With HSE06-D3(BJ)//r2SCAN+rVV10, we obtain for the etch step (*O)3SiH + HCl(g) → (*O)3SiCl + H2(g) (HCl replacing H) on α-cristobalite SiO2(101) slab terminated by 4.9 single Si–OH groups per nm² of surface (1.63 nm² slab model) a lowest unoccupied level of the slab (after the step, with any gaseous product gone, relative to vacuum) of -1.42 eV.

With r2SCAN+rVV10, we obtain for the etch step (*Si)Ge(OH)3 + HCl(g) → *SiH + GeCl(OH)3(g) (HCl breaking the last Ge-Si back bond) on Si(111) surface with each topmost Si atom bonded to one H atom (1.15 nm² slab model) (remark: its k-points omit Γ, so the gap may be too wide) a lowest unoccupied level of the slab (after the step, with any gaseous product gone, relative to vacuum) of -3.62 eV.